Computed values

Compound; Case; Functional; Remark; Result
AlMe2Cl adsorbed on fluorinated monoclinic HfO2(001), with 7.6 bridging F per nm²; coverage 0.95 per nm², intact; r2SCAN+rVV10; "one of several forms of this termination; the surface is metastable, as it has a lower form"; "net Bader charge on the adsorbate 0.14 e; vacuum level shift on adsorption 0.34 eV"
SiCl(CH3)2/Ni(111) adsorption system; -; rev-vdW-DF2; -; "net Bader charge on the adsorbate 0.18 e; work function change on adsorption (one adsorbate per 0.85 nm²) -0.61 eV; highest harmonic wavenumber of the adsorbate 3016 cm-1"
Hf(NEtMe)4 adsorbed on amorphous SiO2 with 4.1 F per nm²; coverage 0.69 per nm², intact; r2SCAN+rVV10; "one small patch, and a learned potential made the glass; the surface is metastable, as it has a lower form"; "net Bader charge on the adsorbate 0.10 e; vacuum level shift on adsorption -0.99 eV"
H2 adsorbed on Mo(110) precovered with 1.8 CH2CHCH2 per nm²; 1.12 nm² cell; rev-vdW-DF2; -; "net Bader charge on the adsorbate -0.17 e; work function change on adsorption -0.09 eV; highest harmonic wavenumber of the adsorbate 2523 cm-1"
CH3CH2C adsorbed on Ru(10-15); -; rev-vdW-DF2; -; "net Bader charge on the adsorbate -0.54 e; work function change on adsorption (one adsorbate per 1.35 nm²) -0.22 eV; highest harmonic wavenumber of the adsorbate 3002 cm-1"
HNMe2 adsorbed on hydroxylated bixbyite Y2O3(111), with 3.1 bridging OH per nm²; coverage 0.52 per nm², intact; r2SCAN+rVV10; -; "net Bader charge on the adsorbate -0.02 e; vacuum level shift on adsorption -0.13 eV"
SiCl3I adsorbed on Si-terminated C54-TiSi2(111) precovered with 8.8 Si per nm²; 1.36 nm² cell; rev-vdW-DF2; -; "net Bader charge on the adsorbate -0.04 e; work function change on adsorption -0.04 eV; highest harmonic wavenumber of the adsorbate 575 cm-1"
SiH2Br/MoSi2(10-11) (hexagonal phase, Si termination); -; rev-vdW-DF2; some starts fell apart, so it may be short-lived; "net Bader charge on the adsorbate -0.24 e; work function change on adsorption (one adsorbate per 1.07 nm²) 0.11 eV; highest harmonic wavenumber of the adsorbate 2107 cm-1"
OH adsorbed on Cu(111); -; rev-vdW-DF2; -; "net Bader charge on the adsorbate -0.58 e; work function change on adsorption (one adsorbate per 0.9 nm²) -0.44 eV; highest harmonic wavenumber of the adsorbate 3651 cm-1"
Ga(acac)3 adsorbed on hydroxylated α-Al2O3(0001), with 15.3 bridging OH per nm²; coverage 0.73 per nm², intact; r2SCAN+rVV10; -; "net Bader charge on the adsorbate 0.02 e; vacuum level shift on adsorption -0.56 eV"
Mo(NMe2)4 adsorbed on TiN(111), with a full layer of O in the places of the next N, and H on one O in three; coverage 1.08 per nm², intact; r2SCAN+rVV10; "an idealized termination; at best metastable, as a reacted form is lower in r2SCAN+rVV10"; "net Bader charge on the adsorbate 0.17 e; work function change on adsorption -0.97 eV"
CH3CHCH3/W(110) adsorption system; -; rev-vdW-DF2; -; "net Bader charge on the adsorbate -0.46 e; work function change on adsorption (one adsorbate per 1.14 nm²) -0.55 eV; highest harmonic wavenumber of the adsorbate 3012 cm-1"
tricarbonyl(1,3-cyclohexadiene)ruthenium adsorbed on diamond(100)-(2×1), with one H on each dimer atom; coverage 0.99 per nm², intact; r2SCAN+rVV10; -; "net Bader charge on the adsorbate -0.02 e; vacuum level shift on adsorption 0.07 eV"
HfF4 on the 2×1 Si(100) surface, each dimer half OH- and half H-terminated, with the OH ends all on one side of the row; coverage 0.85 per nm², intact; r2SCAN+rVV10; -; "net Bader charge on the adsorbate -0.12 e; vacuum level shift on adsorption 0.88 eV"
Ta(CH3OH)(NH2) adsorbed on N-terminated ε-TaN(10-11); -; rev-vdW-DF2; -; "net Bader charge on the adsorbate 0.80 e; work function change on adsorption (one adsorbate per 1.12 nm²) -1.08 eV; highest harmonic wavenumber of the adsorbate 3428 cm-1"
Co(CO)2 adsorbed on the Si-terminated CoSi2(111) surface precovered with 16.1 Si atoms/nm²; 1.12 nm² cell; rev-vdW-DF2; -; "net Bader charge on the adsorbate -0.37 e; work function change on adsorption 0.05 eV; highest harmonic wavenumber of the adsorbate 1997 cm-1"